Calculated properties

r2SCAN+rVV10 gives the band of the Hf-O stretch of OH bonded to Hf (mixed with the motion of the slab's own bonds; the highest in wavenumber of 3 such; one mode per cell) at the reacting site before the step Hf-O-H* + GaMe3 → Hf-O-GaMe2* + CH4 (earlier: HfCl4 binds at O-H and loses Cl as HCl, then H2O replaces the grafted group's Cl with OH, releasing HCl (three times)) on OH-terminated α-cristobalite SiO2(101) with 4.9 single Si-OH groups per nm² (1.6 nm² surface cell) (remark: less sure, as it couples to atoms that were held) a weight of the assigned motion in the band of 75 %.